crystal; case; functional; remark; mean M–(μ_4-N) bond distance on the face with negative bound charge [Å]; average Bader charge of N bonded to 4 cations at the negative polar face [e]; mean M–(μ_2-O) bond distance on the face with negative bound charge [Å]; average Bader charge of O bonded to 2 cations at the negative polar face [e]; mean M–(μ_3-O) bond distance on the face with negative bound charge [Å]; average Bader charge of O bonded to 3 cations at the negative polar face [e]
a free-standing (111) film of 5 cation layers cut from polar orthorhombic (Pca21) Hf0.5Zr0.5O2; polar axis c, Hf and Zr in alternate planes, with 1 × (3 O replaced by 2 N) on each face per 45 Å² cell; r2SCAN+rVV10; not checked against measurements; 2.15; -1.71; 2.00; -1.31; 2.20; -1.35